## otherwise Cl-terminated Si(001)-(2×1), reaction C2H2(g) → C2H2* (addition to dangling bonds; one C atom bonds to each site) at the two atoms of one dimer (bare Ge and bare Ge), 2.36 nm² cell
r2SCAN+rVV10 results
remark: not checked against measurements
precursor-state adsorption energy before reaction (negative = bound): -0.75 eV
reaction energy ΔE, separated reactants → product: -2.30 eV

## α-cristobalite SiO2(101) with 4.9 Si-CH3 per nm², etch step (*O)3Si(CH3) + HF(g) → (*O)3SiF + CH4(g) (HF replacing CH3), 1.63 nm² cell
ωB97M-V//r2SCAN+rVV10 results
remark: not checked against measurements
adsorption energy of the unreacted molecule (negative = exothermic): -0.41 eV
energy of the separated products relative to the separated reactants: -1.59 eV
energy of reaction from the isolated reactants to the adsorbed products, without desorption: -1.67 eV
desorption energy of the gaseous reaction product: 0.07 eV

## Si(100)-(2×1) passivated with one Cl per dimer atom (two per dimer), etch step (*Ge)(*Si)(*SiCl)SiCl + HCl(g) → (*Ge)(*Si)SiCl2 + *SiHCl (HCl breaking the Si-Si dimer bond; Ge in place of one of the site's Si neighbours), 1.18 nm² cell
RPBE//r2SCAN+rVV10 results
remark: not checked against measurements
adsorption energy of the unreacted molecule (negative = exothermic): 0.05 eV
ΔE_rxn (separated reactants → product): 0.82 eV

## otherwise H-covered 4H-SiC(000-1), reaction CH3Cl(g) → CH3* + Cl* (dissociative adsorption) at two neighbouring top atoms (bare C and bare C), 0.98 nm² cell
r2SCAN+rVV10 results
remark: not checked against measurements
precursor-state adsorption energy before reaction (negative = bound): -0.28 eV
reaction energy ΔE, separated reactants → product: -3.48 eV